Calculated properties

With GGA-PBEsol, we obtain for substitutional sulfur on the oxygen site (S_O) (4-fold site) in CaGeO3 perovskite [Pnma] (site fraction 1/24) a substitutional energy of 4.45 eV.